Computed values

[r2SCAN on HSE06 geometries] aluminum nitride, Pd_Al, charge -2, spin 1/2, about Cs symmetry, nucleus: Al with 4 N at 1.89 Å, 5.04 Å from the atom with the most spin (remark: the isotropic part lacks core polarization): isotropic component of the aluminum-27 hyperfine interaction = 11.9 MHz, ²⁷Al anisotropic hyperfine constant b (A∥ = a + 2b) = 1.09 MHz
[HSE06-D3(BJ)//r2SCAN+rVV10] clean Cu2O(111), reaction CuCl(py)2* + H* (on O) → Cu vacancy holding 1 H + CuCl(py)2(g) (py = pyridine) at a top Cu atom (originally bonded to 1 O), A = 1.24 nm² per surface cell (remark: not checked against measurements; another spin state is close in energy; crowded by its periodic images; its electronic state is in doubt): energy change on desorption of the etch product = 4.10 eV
[HSE] an O vacancy near the interface of orthorhombic Hf0.5Zr0.5O2(100) on amorphous Al2O3, 2.1 Å into the orthorhombic Hf0.5Zr0.5O2 from interface 1, at a site bonded to 2 Hf + 1 Zr (remark: one site in one model): net magnetic moment (spin only) in charge state +2 = 0.00 μB, min. Zr-Hf distance across vacancy (charge state +2) = 3.83 Å
[r2SCAN+rVV10] Ti-doped polar orthorhombic Hf0.5Zr0.5O2 (Pca2₁) with Ti on 12.5% of cation sites, single-domain (001) epitaxial film at -2% in-plane biaxial strain, single Hf14Zr14Ti4O64 SQS, 1 ∥ long axis, 3 ∥ polarization defined relative to the fluorite phase: clamped-ion piezoelectric stress constant e33 = 0.69 C/m², piezoelectric tensor component e33, internal-displacement contribution = -1.59 C/m², elastic constant C33 without internal-strain relaxation = 451 GPa
[harmonic transition-state theory on r2SCAN+rVV10//rev-vdW-DF2] dissociation of adsorbed SiHCl3 into adsorbed SiCl3 and H on CO-precovered Co/Si-terminated CoSi(100) (3.4 CO/nm²), lateral cell area: 1.17 nm² (remark: the same calculation in rev-vdW-DF2 missed its lab check on clean surfaces' barriers; an adsorbed state may be short-lived; an earlier saddle may be higher; the slab's lower magnetic state isn't used; may be too fast, as any rise to the separated fragments isn't counted): log10 of the rate constant of the forward reaction in s⁻¹ at 200 °C = 7.0, log10 of the rate constant of the forward reaction in s⁻¹ at 300 °C = 7.9, log10 of the rate constant of the forward reaction in s⁻¹ at 400 °C = 8.5
[HSE] bixbyite lanthana, Ag_i: shortest Ag–O separation, defect charge +3 = 2.04 Å, shortest Ag–O separation, defect charge +2 = 2.26 Å, shortest Ag–O separation, defect charge +1 = 2.16 Å, shortest Ag–O separation, defect charge -1 = 2.75 Å
[LAK on r2SCAN geometries] amorphous InGaZnO_x (In/Ga/Zn molar ratio 10/1/1), O atom (bonded to 3 In; 2.86 Å from the defect) at interstitial H (charge -1; as H on metal; nearest metals Zn at 1.9 Å, Ga at 2.0 Å, In at 2.1 Å, In at 3.1 Å and In at 3.1 Å) (remark: such values missed their lab check; a learned potential made the glass; usually not the lowest form at this charge): electric quadrupole coupling constant C_Q of the O-17 nucleus = 5.00 MHz
[HSE] an O vacancy with added H near the interface of Al2O3 on GaN(0001), 4.8 Å into the amorphous Al2O3 from interface 1, the Ga face, (0001), of GaN against Al2O3 (remark: one site in one model; the passivant doesn't stay bonded at the defect): net magnetic moment (spin only) in charge state +3 = 0.00 μB, shortest interatomic distance from the H atom to a bonded neighbour, O, charge state +3 = 0.997 Å, intrinsic atomic orbital charge, H atom, q = +3 = 0.38 e
[r²SCAN] amorphous InGaZnO4 with a low mass density of 5.24 g cm⁻³, O atom (bonded to 1 In and 2 Ga; 3.69 Å from the defect) at an O vacancy (charge +2; the missing O was bonded to 1 In and 2 Ga; nearest metals Ga at 2.0 Å, In at 2.6 Å, Zn at 2.8 Å, Ga at 2.8 Å and Ga at 3.2 Å) (remark: such values missed their lab check; a learned potential made the glass; includes a lasting rearrangement of the glass): electric quadrupole coupling constant C_Q of the O-17 nucleus = 5.24 MHz, η (EFG) = 0.63
[r2SCAN with semicore states] amorphous In-Ga-Zn oxide (In:Ga:Zn = 2:3:1), O atom (bonded to 2 In and 1 Ga at 1.85 to 2.14 Å), defect-free, quenched sample 7 (remark: such values missed their lab check; a learned potential made the glass): electric quadrupole coupling constant C_Q of the O-17 nucleus = 4.30 MHz
[HSE] α-calcium fluoride, Cu diffusing interstitially, path: the lowest for long-range travel, charge +2 (remark: not checked against measurements): activation energy for migration = 1.89 eV
[HSE] bixbyite indium(III) oxide, Mg_In, indium site having 6 oxygen neighbours, mean distance 2.19 Å, excess of spin-up over spin-down worth 2 μB at charge +1 and 1 μB at charge 0 (remark: the same atoms are lower as another defect; such values missed their lab check): ħω_eff, charge state q = +1, along the +1/0 configuration coordinate = 22 meV, energy released on relaxing charge state 0 from the equilibrium geometry of charge state +1 to its own = 1.22 eV, Huang–Rhys factor in charge state 0, starting from the geometry of charge state +1 = 38, ħω_eff, charge state q = 0, along the +1/0 configuration coordinate = 29 meV, emission FWHM at 0 K for electron capture in charge state +1 = 0.48 eV
[r2SCAN+rVV10] pristine W(110) slab, band of the W-O stretch of O bonded to C and two W (mixed with the skeletal bend at C bonded to O, Ru and three W; one mode per cell) at the reacting site after the step Ru(dmbd)(CO)3 → Ru(dmbd)(CO)2* + CO* (dmbd = 2,3-dimethylbutadiene), A_cell = 1.1 nm² (remark: not checked against measurements; the product may have lower forms): infrared intensity per cell for polarization perpendicular to the surface = 0.0 km/mol
[ωB97M-V/SMD//B3LYP-D4] 2nd intermediate of OH⁻ with N(CH3)4⁺ cleaving the Si–N bond of Si(CH2SiH3)(OH)2–NHSiH3 (cluster model, SiCN) in aqueous solution, 3 further explicit waters, etchant at 1 mol/L, its parts already together, associative path; at this point: adduct: Si(central)–N(leaving) Wiberg index = 0.38, q_IAO(central Si) = 1.75 e, IAO charge on the leaving N = -0.95 e
[PBEsol on r2SCAN geometries] dimerized Si(100) (2×1) with a single Cl chemisorbed on every dimer atom, one impact of a neutral 25 eV He atom, impinging along the normal, aimed 0.1 Å from the highest Si, with the line 0.75 Å from an Cl atom 1.9 Å over the top and 0.10 Å from an Si atom in the top level, surface at 0 K, at maximum projectile force (remark: not checked against measurements; one trajectory, not a mean): E_pot relative to the resting slab plus the isolated projectile = 16.91 eV
[RPBE//rev-vdW-DF2] elementary step HCOOH* → HCOO* + H* on CH2CHCH2-covered Mo(110) with 2.7 preadsorbed CH2CHCH2 per nm², lateral cell area: 1.12 nm² (remark: further bonds break past the saddle): reaction barrier measured from the adsorbed reactant = 0.41 eV, ΔΔE_TS (covered − clean, each vs. gas phase) = 0.15 eV